With DFT (r2SCAN), we obtain for MgZr4O9 (C2/m) a C11 of 229 GPa, a C12 of 118 GPa, a C13 of 158 GPa, a C22 of 293 GPa, a C23 of 92.0 GPa and a C33 of 289 GPa.

With DFT (r2SCAN), we obtain for Y6GaSe3S2 (C2/m, No. 12) a C44 of 66.7 GPa, a C55 of 66.7 GPa, a C66 of 50.8 GPa, a C15 of -23.1 GPa, a C25 of 22.7 GPa and a C35 of 0.1 GPa.